DFT results

Within HSE06+D3, C22H18B2 in P2_1/c (at 2 GPa) is found to have a d_max from H to its first coordination shell of 1.094 Å and a ΔV/V0 of -11.55 %.

C7H9N in Fdd2 (at 1 GPa) was studied in HSE06+D3, where its d_max from H to its first coordination shell equals 1.092 Å and its ΔV/V0 equals -7.650 %.

C4H4GaI3N2 in P-1 (+1.6% equibiaxial strain in (001)) was studied in r²SCAN+D3(BJ), where its d_max from H to its first coordination shell equals 1.083 Å and its strain along the (001) plane normal equals -1.149 %.

Within r²SCAN+D3(BJ), C24H28N2O4 in C2/c (at 3 GPa) is found to have a d_max from H to its first coordination shell of 1.090 Å and a ΔV/V0 of -13.87 %.

Within HSE06+D3, C10H6Te2 in P-1 (-2.4% equibiaxial strain in (001)) is found to have a d_max from H to its first coordination shell of 1.084 Å.

CH4N2Se in P2_12_12 (at 3 GPa) was studied in HSE06+D3, where its d_max from H to its first coordination shell equals 1.018 Å and its ΔV/V0 equals -16.33 %.

Within r²SCAN+D3(BJ), naphthalene (C10H8) (at 1 GPa) is found to have a d_max from H to its first coordination shell of 1.084 Å and a ΔV/V0 of -6.758 %.

Within HSE06+D3, C14H10N4O4 in P-1 (at 2 GPa) is found to have a d_max from H to its first coordination shell of 1.080 Å and a ΔV/V0 of -11.42 %.